DFT results

Calculations on cubic barium stannate (space group Pm-3m, No. 221) with derived from HSE06 and from r2SCAN's bands fitted to HSE06's (with spin-orbit coupling) yield a theoretical band gap with SOC of 2.60 eV. In experiments on BaSnO3 (Pm-3m), the band gap is 3.0 eV (cubic perovskite, indirect, approximate).
With HSE06, we obtain for SrGe5(P2Se6)3 (space group Pc, No. 7) a theoretical band gap with SOC of 2.33 eV.
Calculations on corundum-type gallium oxide (temperature: 300, bands: hse06, carriers: electrons, doping: 19) with derived from HSE06 and from r2SCAN's bands fitted to HSE06's (with spin-orbit coupling) yield a theoretical band gap with SOC of 4.62 eV. Experimentally, it has a band gap of 5.1 eV (α, corundum).
With HSE06, we obtain for Sn7GeO16 (space group Immm) a theoretical band gap with SOC of 2.93 eV, a density of 6.88 g/cm^3 and a formation energy ΔE_cp relative to the most competing phases of 20 meV atom⁻¹.
With derived from HSE06 and from r2SCAN's bands fitted to HSE06's (with spin-orbit coupling), we obtain for Ge2Si2IBr (space group P3m1) (temperature: 300, bands: hse06, carriers: electrons, doping: 19) a theoretical band gap with SOC of 1.05 eV.
Calculations on KBiNb4O4F16 (space group Pnn2) with r2SCANh yield a theoretical band gap with SOC of 4.97 eV, a density of 3.76 g/cm^3 and a formation energy ΔE_cp relative to the most competing phases of 31 meV atom⁻¹.
Calculations on Ca6Sn2NH (space group Fm-3m, No. 225) (temperature: 600, carriers: holes, doping: 19) with r2SCAN's bands with HSE06's correction to the gap (with spin-orbit coupling) yield a theoretical band gap with SOC of 0.90 eV.
Calculations on CaGa2O4 (calcium gallate) (space group Fd-3m, No. 227) (temperature: 300, carriers: electrons, doping: 19) with r2SCAN's bands with HSE06's correction to the gap (with spin-orbit coupling) yield a theoretical band gap with SOC of 4.54 eV.
Calculations on Ag2MgSnTe4 (space group I-4, No. 82) (temperature: 900, carriers: electrons, doping: 19) with r2SCAN's bands with HSE06's correction to the gap (with spin-orbit coupling) yield a theoretical band gap with SOC of 0.91 eV.
With HSE06, we obtain for Ba16GeO17 (space group P1, No. 1) a theoretical band gap with SOC of 2.45 eV.
With r2SCAN's bands with HSE06's correction to the gap (with spin-orbit coupling), we obtain for Sn3TeSe2 (space group Pnma) (temperature: 600, carriers: electrons, doping: 19) a theoretical band gap with SOC of 0.70 eV.
With derived from HSE06 and from r2SCAN's bands fitted to HSE06's (with spin-orbit coupling), we obtain for Ca4SbBr5 (space group P2/m, No. 10) a theoretical band gap with SOC of 2.05 eV.